According to r2SCAN + T-matrix and Boltzmann transport, Fe substituting for In (FeIn) in IGZO (R3m) (ordered structure, charge state +2, 3 unpaired electrons, phonon-carrier scattering neglected, defect concentration 1×10²⁰ cm⁻³, T = 300 K, RTA) (remark: this method missed its lab check on dopants that give free carriers; the defect's scattering is probably a little low; leaves out scattering by the defect's spin or reorientation; the change in the bonds probably reaches beyond the atoms calculated; the real, disordered material conducts heat much less well) has a cutoff phonon mean free path for 50% accumulation of κ_lat of 230 nm.